Simulation summary

Compound, Space group, System, Method, Remark, Result
Y₄Zr₃O₁₂, "P-1, triclinic", "missing yttrium atom, lattice site 2i, frac. coords [0.3, 0.13, 0.61]", r2SCAN with HSE06 band edges, further charges may be stable, zero phonon line (electron capture at charge -2) 4.11 eV; relaxation energy (electron capture at charge -2) 1.39 eV; mean phonon energy (electron capture at charge -2) 49 meV; lower bound on the Huang Rhys factor (electron capture at charge -2) 28.1; classical barrier to nonradiative capture (electron capture at charge -2) 1.34 eV; emission peak if radiative (electron capture at charge -2) 2.73 eV
Sm₃Au₃Bi₄, "I-43d, cubic", carbon dopant on a bismuth site, r2SCAN+rVV10 with HSE06 band edges, -, zero phonon line (electron capture at charge 0) 0.57 eV; relaxation energy (electron capture at charge 0) 0.43 eV
Sr2BN2F, Pnma, "Sr vacancy, site 4c at 0.18 0.25 0.52", r2SCAN with HSE06 band edges, further charges may be stable, zero phonon line (electron capture at charge -1) 2.48 eV; relaxation energy (electron capture at charge -1) 0.70 eV; mean phonon energy (electron capture at charge -1) 51 meV; lower bound on the Huang Rhys factor (electron capture at charge -1) 13.8; classical barrier to nonradiative capture (electron capture at charge -1) 1.13 eV; emission peak if radiative (electron capture at charge -1) 1.78 eV
Sc₂TeSe₂, "Immm, orthorhombic", zirconium dopant on a scandium site, r2SCAN+rVV10 with HSE06 band edges, -, zero phonon line (hole capture at charge 0) 1.09 eV; relaxation energy (hole capture at charge 0) 0.18 eV; mean phonon energy (hole capture at charge 0) 24 meV; lower bound on the Huang Rhys factor (hole capture at charge 0) 7.8; classical barrier to nonradiative capture (hole capture at charge 0) 1.11 eV; emission peak if radiative (hole capture at charge 0) 0.90 eV